Task: estimate the r2SCAN+rVV10 result for polar orthorhombic (Pca21) Hf0.5Zr0.5O2 with Zn on 3.12% of the cation sites and W on 3.12% of the cation sites (stress-free, one quasi-random Hf15Zr15ZnWO64 cell).
Answer: volume per cation site 33.38 Å³ and mean polar displacement of the anions from their fluorite sites 0.281 Å

Q: What does LDA on r2SCAN+rVV10 geometries give for a freestanding (100)-oriented Hf0.5Zr0.5O2 thin film 6 cation layers thick, cut from the ferroelectric orthorhombic Pca2_1 phase (polar direction c, Hf and Zr on alternate planes, 1×2 cell, adsorbate-free, 2 Nd on the Hf sublattice with 1 O vacancy per 51 Å² cell, dopants in the innermost layers) (remark: not checked against measurements; the doped film is only metastable)?
A: The solution energy (taking up hexagonal Nd2O3 and giving off monoclinic HfO2) is 0.555 eV per Nd.